Simulation summary

Q: What does TASK give for In vacancy with added H near the amorphous HfO2/amorphous In2O3 interface (3.0 Å from interface 1 on the amorphous In2O3 side) (remark: one site in one model; a metastable level in HSE06; the glass itself may hold the carrier; includes a wider rearrangement of the stack; its depth differs with its charge; the same calculation in HSE06 missed its lab check)?
A: The transition level above valence band of amorphous In2O3 (+2/+1) is 0.99 eV.